Compound, Space group, Case, Method, Result
Sr2ZnO3 (strontium zinc oxide), Pnma, "(100) face, O termination above Sr", DFT (r2SCAN), change in distance of the outermost O atoms from the slab midplane on relaxation -0.40 Å
ordered Ba0.0625Sr0.9375(114) slab, P4/mmm, BaSr15 termination above BaSr15, DFT (r2SCAN), change in distance of the outermost Ba atoms from the slab midplane on relaxation -0.04 Å
Ti4TaN4 (titanium tantalum nitride), I4/m, "(101) face, Ti termination above N and Ti", DFT (r2SCAN), change in distance of the outermost Ti atoms from the slab midplane on relaxation -0.23 Å
CsSb2F7(010) slab, C2/c, 2 F termination above F, DFT (r2SCAN), change in distance of the outermost F atoms from the slab midplane on relaxation -0.08 Å